Simulation summary

| Compound | Space group | Method | Remark | Orientationally averaged effective hole mass (harmonic average) [m₀] |
|---|---|---|---|---|
| Ba4Sn2SO7 | C2/m | mBEEF | doubtful | 1.047 |
| ordered SnSe0.75Te0.25 | No. 6 | HLE17 | - | 0.413 |